Computed values

At the DFT-r2SCAN level, Na3As in Fm-3m shows an average Na Bader charge of 0.77 e and an average As Bader charge of -2.32 e.

At the DFT-r2SCAN level, YPtAl2 in Pnma shows a distance between the nearest platinum and aluminum atoms of 2.54 Å and a distance between the nearest yttrium and platinum atoms of 2.91 Å.

At the DFT-r2SCAN level, Ba3InGa2O8 in C2/m shows a distance between the nearest gallium and oxygen atoms of 1.83 Å, a distance between the nearest indium and oxygen atoms of 2.14 Å and a distance between the nearest barium and oxygen atoms of 2.55 Å.

According to r²SCAN+rVV10, C7H8N2O3 in Pnma has a mh* along a of 2.5 m₀, a mh* along b of 3.2 m₀ and a mh* (∥ c) of 7.1 m₀.

According to DFT-r2SCAN, ThHg2 in P63/mmc has an ε″ (interband, 3 eV) of 13 and an ε″ (interband, 5 eV) of 6.9.

At the DFT-r2SCAN level, Sc2V2Ge2N in I4/mmm shows a magnitude of e²qQ/h at the V site of 11.1 MHz, a highest NQR transition frequency for V of 2.37 MHz, an EFG Vzz (Ge) of 0.82 ×10²¹ V/m², a η of the EFG at Ge of 0.41, a magnitude of e²qQ/h at the Ge site of 3.89 MHz and a highest NQR transition frequency for Ge of 0.640 MHz.

At the r²SCAN+U+rVV10 level, MnMoTeO6 in P2_12_12 shows a net spin moment of 0.00 μB/atom.

At the DFT-r2SCAN level, CrP4 in C2/m shows an avg. Bader vol. (Cr) of 10.1 Å3 and an avg. Bader vol. (P) of 17.7 Å3.

At the DFT-r2SCAN level, CaRu2GeC in Cmcm shows an EFG Vzz (Ca) of -0.47 ×10²¹ V/m², a η of the EFG at Ca of 0.06, a magnitude of e²qQ/h at the Ca site of 0.461 MHz, a highest NQR transition frequency for Ca of 0.099 MHz, an EFG Vzz (Ru) of -8.46 ×10²¹ V/m² and a η of the EFG at Ru of 0.80.

At the DFT-r2SCAN level, BaGaTaO5 in C2/c (remark: elastically unstable) shows a stiffness matrix element C11 of 189 GPa, a stiffness matrix element C12 of 74.1 GPa, a stiffness matrix element C13 of 88.4 GPa, a stiffness matrix element C22 of 256 GPa, a stiffness matrix element C23 of 93.6 GPa and a stiffness matrix element C33 of 242 GPa.

At the r²SCAN+U level, LiGaV4O8 in I-4 shows a separation of the two highest valence bands in the VBM spin channel of 0.00 eV.

According to DFT-r2SCAN, Hf3CoNi2Al3 in P-62m has a distance between the nearest cobalt and aluminum atoms of 2.42 Å, a distance between the nearest nickel and aluminum atoms of 2.59 Å and a distance between the nearest hafnium and nickel atoms of 2.69 Å.

At the DFT-r2SCAN level, V4GaSnN2 in P-6m2 shows an electron occupation of the 5s subshell per tin atom of 1.4, a barycentre of the filled part of the Sn 5s band referenced to the Fermi energy of -8.10 eV, an electron occupation of the 5p subshell per tin atom of 2.8, a barycentre of the filled part of the Sn 5p band referenced to the Fermi energy of -4.17 eV, an electron occupation of the 2p subshell per nitrogen atom of 4.1 and a barycentre of the filled part of the N 2p band referenced to the Fermi energy of -6.13 eV.

At the r²SCAN+rVV10 level, Ba2GeAs2 in P21/c shows a conduction-band density-of-states effective mass of 1.7 m₀, an electron effective density of states (Nc) at 300 K of 5.8e+19 per cm³, a ΔE to next CB of 0.08 eV, a hole mass of 0.91 m₀, a density-of-states mass md* for holes of 0.85 m₀ and an effective valence band density of states (300 K) of 2e+19 per cm³.

At the DFT-r2SCAN level, Au3Ge2 in P-1 shows a DOS at EF with SOC of 0.31 per eV per atom.

At the DFT-r2SCAN level, Ca2MgAl3 in R-3m shows an absorption cross section per particle volume (C_abs/V) for a small sphere immersed in water, 400 to 700 nm of 19 μm²/μm³ and an absorption cross section per particle volume (C_abs/V) for a small sphere immersed in water, 700 to 1350 nm of 4.9 μm²/μm³.

According to r²SCAN+rVV10, C14H14IN3O3S in P-1 has an electron effective mass along b of 22 m₀ and an electron mass in a direction 3° away from the perpendicular to the b–c plane of 38 m₀.

At the r²SCAN+U+rVV10 shifted to the HSE06 gap level, CoUI6 in P-1 shows a refractive index in the long-wavelength limit of 2.12, an ε∞ of 4.49, a real refractive index (589 nm) of 2.22, a birefringence in the long-wavelength limit of 0.121, a Δn at 589 nm of 0.156 and a photon energy at which the direct absorption coefficient reaches 1 μm⁻¹ of 2.65 eV.

According to DFT-r2SCAN, β′-NbRu has an ε″ (interband, 3 eV) of 32 and an ε″ (interband, 5 eV) of 17.

At the DFT-r2SCAN level, Mg2Pd5In in Pbam shows a mean interband ε″ (800–2500 nm) of 35.

According to DFT-r2SCAN, Ca6Cu2Zn in Immm has a shortest Cu–Cu bond length of 2.43 Å, a distance between the nearest calcium and copper atoms of 2.98 Å and a distance between the nearest calcium and zinc atoms of 3.20 Å.

According to DFT-r2SCAN, CsSb4F13 in I-4 has an EFG Vzz (Cs) of -11.3 ×10²¹ V/m², a η of the EFG at Cs of 0.00, a magnitude of e²qQ/h at the Cs site of 0.941 MHz, a highest NQR transition frequency for Cs of 0.202 MHz, an EFG Vzz (Sb) of -37.4 ×10²¹ V/m² and a η of the EFG at Sb of 0.13.

According to DFT-HSE06, NaLi3Pa2S6 in C2/m has a max. abs. magnetic moment per Pa atom (within atomic spheres) of 0.88 μ_B.

According to r²SCAN shifted to the HSE06 gap, Rb2PuAs2O6 in C2/m has a refractive index in the long-wavelength limit of 1.80, an ε∞ of 3.26, a real refractive index (589 nm) of 1.87, a birefringence in the long-wavelength limit of 0.165, a Δn at 589 nm of 0.208 and an Abbe number of 15.